First-principles data

| crystal | case | method | remark | harmonic frequency ω [cm^-1] |
|---|---|---|---|---|
| clean Si(001)-2×1 | gain peak (mostly the Si-H stretch of SiH2 bonded to Cl and Si; the lower in wavenumber of 2 such) in the infrared difference spectrum (after less before, reacting groups only, field normal to the surface, 20 cm-1 line width) of the step SiH3Cl(g) → SiH2Cl* + H* (at the two atoms of one dimer (bare Si and bare Si)), 2.4 nm² cell | r2SCAN+rVV10 | the product may have lower forms | 2191 |
| hydroxylated (-111) face of monoclinic-phase HfO2 with singly coordinated OH at 2.3 nm⁻² and bridging OH at 2.3 nm⁻² | gain peak (mostly the O-H stretch of hydrogen-bonded OH bonded to two Hf) in the infrared difference spectrum (after less before, reacting groups only, field normal to the surface, 20 cm-1 line width) of the step O-H* + SiMe3Cl → O-SiMe3* + HCl, cell area 1.3 nm² | r2SCAN+rVV10 | such values missed their lab check in r2SCAN+rVV10; the product may have lower forms | 3456 |